First-principles data

Nb$_{6}$OsPt [Pm-3], (221) surface; r2SCAN meta-GGA; vacuum work function: 3.84 eV
Zr$_{6}$Ni$_{2}$N [C2/m], (310) surface, spin polarisation off; r2SCAN meta-GGA; vacuum work function: 3.71 eV
PrMg2Ni7Al2 [R-3m], (01-18) surface, no spin; r2SCAN meta-GGA; vacuum work function: 3.91 eV
CaCu2Sn2 [P4/nmm], (111) surface; r2SCAN meta-GGA; vacuum work function: 4.00 eV
CsCl-type TiRu, (310) surface; r2SCAN meta-GGA; vacuum work function: 3.67 eV
Nd3Ni3Bi4 [I-43d], (110) surface, no spin; r2SCAN meta-GGA; vacuum work function: 3.94 eV
Au₄CePd₇(120) surface [No. 2]; r2SCAN meta-GGA; vacuum work function: 4.56 eV
V4Pt2CN [P-3m1], (10-10) surface; r2SCAN meta-GGA; vacuum work function: 4.50 eV